Calculated properties

| Compound | System | Functional | Remark | Result |
|---|---|---|---|---|
| the reaction NH2* → NH* + H* on Mo(110) precovered with 12.5 NH per nm² | 1.12 nm² cell | r2SCAN+rVV10//rev-vdW-DF2 | not checked against measurements; the layer rearranges into a higher form than its reference, and a lower one may exist | energy change of the surface reaction, each species adsorbed on its own -0.37 eV |
| Ir(111) with 1.0×10¹⁴ Cl/cm² on its terrace | etch step *Ir + *Cl → IrCl(g) (the Ir is an adatom, and takes Cl from the terrace), 1.02 nm² surface cell | r2SCAN+rVV10 | not checked against measurements | reaction energy with the products still adsorbed -0.37 eV; energy change to the adsorbed product in its lowest-energy binding mode found -1.03 eV |
| reaction Ti(CH3CH(CH3)O)2(NH3)* → Ti(CH3CH(CH3)O)2(NH2)* + H* on N/Ti-terminated TiN(100) | - | RPBE//rev-vdW-DF2 | this method puts whole depositions too far uphill | energy change of the surface reaction, each species adsorbed on its own -0.22 eV |
| Pt(111) with 3.7×10¹⁴ Cl/cm² on its terrace | etch step *PtCl3 + *Cl → PtCl4(g) (the Pt is an adatom, and takes Cl from the terrace), 1.07 nm² surface cell | r2SCAN+rVV10 | not checked against measurements; its electronic state is in doubt | reaction energy with the products still adsorbed 0.09 eV; energy change to the adsorbed product in its lowest-energy binding mode found -0.14 eV |
| amorphous TiO$_{2}$ film surface with an areal OH density of 4.1/nm² | reaction Mo(CO)6 → Mo(CO)5* + CO, 1.46 nm² supercell | ωB97M-V//r2SCAN+rVV10 | not checked against measurements; one patch of a glass that a learned potential made | reaction energy with the products still adsorbed, referenced to the separated reactants -0.12 eV; ΔE, separated reactants → separated products 0.09 eV; energy of desorption of the volatile product 0.22 eV |
| Ru(0001)-(2×2)-O surface (0.25 ML, hcp sites) | reaction Ti(NMe2)4 → Ti(NMe2)3* + NMe2* (dissociative adsorption), 1.01 nm² surface cell | r2SCAN+rVV10 | not checked against measurements; other bonds change too | overall reaction energy, from the separated reactants to the product -2.63 eV |
| amorphous HfO$_{2}$ film surface with an areal OH density of 6.7/nm² | reaction [C6H5N]H* + HfCp(NMe2)3 → [C6H5N]Hf(C5H5)(NMe2)2* + HNMe2 (HfCp(NMe2)3 = (cyclopentadienyl)tris(dimethylamido)hafnium) at a full inhibitor layer of aniline (bound by aniline + OH* → C6H6N* + H2O; 4.2 per nm²), less one molecule per cell,, 1.19 nm² supercell | ωB97M-V//r2SCAN+rVV10 | not checked against measurements; one patch of a glass that a learned potential made | reaction energy with the products still adsorbed, referenced to the separated reactants 0.28 eV |
| reaction cyclo[CH(SiH)CHCHCHCH]* → (Cp)* + SiH* on Sc/Si-terminated ScSi(010) (axes c < a < b) | - | rev-vdW-DF2 | not checked against measurements; the program warned about an electronic state | energy change of the surface reaction, each species adsorbed on its own -1.33 eV |